LDA predicts that a neutral Ca antisite on the Ru site in Ca$_{2}$RuZn$_{3}$ (R$\bar{3}$m) (24-atom cell) has a density of states within about 0.4 eV of the Fermi energy of 0.566 states/eV per atom.
PBEsol gives a substitutional Ag impurity at the Si site in tetragonal YSi$_{2}$ (5% Ag) a density of states within about 0.4 eV of the Fermi energy of 0.404 states/eV per atom.